Calculated properties

## Ge(111):H (1 H per top Ge), etch step (*Ge)Ge(OH)3 + HF(g) → *GeH + GeF(OH)3(g) (HF breaking the last Ge-Ge back bond), lateral cell size: 1.25 nm²
r2SCAN+rVV10 results
Ge-F distance at the transition state (a bond that the reaction forms): 2.10 Å
Ge-H distance at the transition state (a bond that the reaction forms): 1.76 Å
fluorine–hydrogen separation in the transition state for the bond that breaks: 1.36 Å
TS bond distance of the Ge–Ge bond cleaved in the reaction: 2.80 Å
lower bound for the imaginary wavenumber at the transition state: 843 cm^-1